First-principles data

| crystal | symmetry | functional | remark | magnetic moment per atom [μB/atom] |
|---|---|---|---|---|
| Rb2Zn2ZrSeS4 | Cmcm | DFT-r2SCAN | - | 0.0 |
| CsAlSe₂ | C2/c | DFT-r2SCAN | - | 0.0 |
| CsCu2Sb | C2/m | vdW-DF3-opt2 | - | 0.0 |
| Nb9Mo2C9 | P-1 | DFT-r2SCAN | - | 0.0 |
| Zr₃Te₂ | I4/mmm | r2SCAN+rVV10 | - | 0.0 |
| Pt4Cu | I4/m | DFT-r2SCAN | - | 0.0 |
| CuAuAl₂O₄ | R-3m | DFT-HSE06 | - | 0.0 |
| lithium niobate-type zinc metagermanate | - | DFT-HSE06 | - | 0.0 |
| Li₆Ag₃Ta₁₅O₄₄ | R-3 | DFT-r2SCAN | - | 0.0 |
| Nd₃ZnAlO₇ | P6₃ | DFT-r2SCAN | 4f moments left out | 0.0 |
| Ir₉O | Cmcm | DFT-r2SCAN | - | 0.0 |
| TlTi₁₁Ge₁₁TaO₄₈ | Amm2 | DFT-HSE06 | - | 0.0 |
| W₅ReSi₁₂ | Cmmm | DFT-r2SCAN | - | 0.0 |
| HfZrPd₂Au₄ | P2/c | DFT-r2SCAN | - | 0.0 |
| BaLa3W3ReN12 | R3 | DFT-r2SCAN | - | 0.0 |
| Pb₃SnO₅ | Pmc2₁ | DFT-r2SCAN | - | 0.0 |